compound  system  theory  remark  energy required for desorption of the etch product [eV]
bare β-Ga2O3(010)  reaction GaCl3(TMEDA)* + 3 H* (on O) → Ga vacancy holding 3 H + GaCl3(TMEDA)(g) (TMEDA = tetramethylethylenediamine) at a top Ga atom (originally bonded to 3 O), 1.37 nm² cell  rev-vdW-DF2//r2SCAN+rVV10  not checked against measurements; a state may be metastable; the surface is metastable, as it has a lower form  2.49
α-AlF3(01-12) with one added AlF3 unit  reaction Al(NMe2)3* → Al(NMe2)3(g) at the added Al atom (originally bonded to 5 F), 1.92 nm² cell  r2SCAN+rVV10  not checked against measurements  4.15
β-ZrF4(100) slab with one ZrF4 unit added  reaction Zr(PMe3)2* + 4 F* → ZrF4(PMe3)2(g) at the added Zr atom (originally bonded to 6 F), 1.54 nm² slab cell  HSE06-D3(BJ)//r2SCAN+rVV10  not checked against measurements; a state may be metastable  2.77
surface-fluorinated monoclinic HfO2(-111) (F coverage: 18.3 atoms/nm²)  reaction HfBr4* → Hf vacancy + HfBr4(g) at a top Hf atom (originally bonded to already come out onto the surface, 6.3 Å from its site, and has 6 F), reconstructed surface, 1.31 nm² cell  HSE06-D3(BJ)//r2SCAN+rVV10  not checked against measurements; a state may be metastable; the surface has many rebuilt forms, and lower ones may exist; the surface is metastable, as it has a lower form  2.58
surface-fluorinated α-Al2O3(0001), 15.3 F nm⁻²  reaction Al(acac)* + 2 F* → Al vacancy + AlF2(acac)(g) at a top Al atom (originally bonded to 3 O and 3 F), 1.37 nm² slab cell  HSE06-D3(BJ)//r2SCAN+rVV10  not checked against measurements  2.00
F-terminated wurtzite ZnO(10-10) with 11.9 F/nm²  reaction Zn(NMe2)* + F* → Zn vacancy + ZnF(NMe2)(g) at a top Zn atom (originally bonded to 4 F and 1 O), 1.34 nm² slab cell  HSE06-D3(BJ)//r2SCAN+rVV10  not checked against measurements; the surface is metastable, as it has a lower form  3.09
Cu(111) with an adatom  reaction CuCl2(N2H4)* → CuCl2(N2H4)(g) at the added Cu atom (originally bonded to 3 Cu), 1.37 nm² cell  RPBE//r2SCAN+rVV10  not checked against measurements  1.15
fluorine-terminated bixbyite-type In2O3(111) with a F surface density of 3.4 nm⁻²  reaction InBr3* → In vacancy + InBr3(g) at a top In atom (originally bonded to 3 O and 3 F), 1.78 nm² slab cell  RPBE//r2SCAN+rVV10  not checked against measurements; a state may be metastable  2.21